Simulation summary

| compound | space group | system | method | remark | result |
|---|---|---|---|---|---|
| Ga2SeS | - | sheet | SevenNet-l3i5+D3(BJ) (machine-learned potential) | - | alloy formation energy referenced to the corresponding GaSe and GaS sheets 1.195 meV atom⁻¹ |
| ordered Ta0.5Nb0.5N | Imm2 | (100) slab, film thickness 8.9 Å | DFT (PBE) | - | specific surface energy 2.97 J/m^2 |
| HfTi2NbN4 | C2/m | (010) surface, 6.1 Å film | r2SCAN+SOC | - | mean density of states in a window of roughly ±0.2 eV centred on E_F 0.498 states/eV per atom |
| FeB-type lanthanum monosilicide | - | arsenic-on-silicon substitution, 1 of 16 replaced | PBE+D4 | - | mean density of states in a window of roughly ±0.4 eV centred on E_F 0.736 states/eV per atom |
| RbSn2AsBr2 | P-6m2 | sulfur-on-bromine substitution, 1 of 8 replaced | r2SCAN meta-GGA | - | lattice parameter along the a axis 4.221 Å; unit-cell parameter c 12.47 Å; average distance from the dopant site to its 6 nearest neighbors 3.241 Å; relative variation of the volume per atom -1.036 % |
| NbWSSe3 | Pmm2 | Ta substituting for Nb (next to 4 S and 2 Se), 1 in 4 | optB88-vdW | doubtful: the cells may differ in a second way, such as a distortion that only some of them made, so their differences needn't come from the stated change | mean density of states in a window of roughly ±0.4 eV centred on E_F 0.405 states/eV per atom |
| TaMoN2 | P-3m1 | (10-10) slab, film thickness 7.4 Å | DFT (PBE) | - | mean density of states in a window of roughly ±0.2 eV centred on E_F 0.432 states/eV per atom |
| CoNi | P-6m2 | (11-20) slab, film thickness 8.6 Å | DFT (PBEsol) | - | mean density of states in a window of roughly ±0.2 eV centred on E_F 1.312 states/eV per atom; spin polarization near E_F -79.61 %; largest on-site spin moment 1.979 μB |
| Nb2WCrN2 | P4mm | neutral niobium vacancy (site 2 of 2), supercell of 24 atoms | r2SCAN meta-GGA | - | mean density of states in a window of roughly ±0.4 eV centred on E_F 0.390 states/eV per atom |
| ordered Mg0.625Zn0.375O | I4/mmm | - | DFT (PBEsol) | - | density ρ 4.864 g/cm3; average nearest-neighbor distance 2.111 Å; lattice parameter along the a axis 5.994 Å; unit-cell parameter c 8.471 Å; average distance d_avg from Zn to the 6 nearest atoms 2.125 Å; average distance d_avg from Mg to the 6 nearest atoms 2.115 Å |
| In3GaSb2P2 | Amm2 | - | MACE-MPA-0 (machine-learned potential) | - | formation energy from the elements -0.15 eV/atom |
| cesium hexachlorogermanate (Cs2GeCl6) | Fm-3m | (111) slab, film thickness 11.4 Å | PET-MAD-S 1.6 (machine-learned potential) | - | specific surface energy 0.10 J/m^2 |
| NbMo | I41/amd | (110) slab, film thickness 4.5 Å | DFT (PBE) | doubtful: it includes the strain energy of another functional's geometry | specific surface energy 2.66 J/m^2 |
| Sn6Ge3PbSi2 | C2 | (100) slab, film thickness 19.9 Å | RPBE | - | work function 4.27 eV |
| InAl2P3 | P3m1 | (11-20) surface, 4.0 Å film | DFT (PBE) | - | calculated minimum direct band gap 2.240 eV |
| Sb2BiBrI2 | P21 | (100) surface, 8.7 Å film | DFT-LDA | - | electron affinity 4.48 eV |